First-principles data

Q: What does r²SCAN give for K4(H2P2O7)2·H2O (C2/c)?
A: The ΔH_f is -2.03 eV per atom.

Q: What does r²SCAN+rVV10 give for Cl6ReTl (C2/c)?
A: The ΔH_f is -1.00 eV per atom.

Q: What does r²SCAN give for GaMgS4Sc (Imma)?
A: The ΔH_f is -1.54 eV per atom.

Task: estimate the r²SCAN result for Ba3CoN2O (P4/mmm).
Answer: ΔH_f -1.19 eV per atom

Task: estimate the r²SCAN+rVV10 result for Hg3O2Tl4 (C2/m).
Answer: ΔH_f -0.36 eV per atom

Task: estimate the r²SCAN+rVV10 result for Ba5FSb3 (I4/mcm).
Answer: ΔH_f -1.81 eV per atom

Task: estimate the r²SCAN result for F8HgLi2Pd (Cmmm).
Answer: ΔH_f -2.08 eV per atom

Q: What does r²SCAN+U give for CaFMgMnO4 (C2/c)?
A: The ΔH_f is -2.65 eV per atom.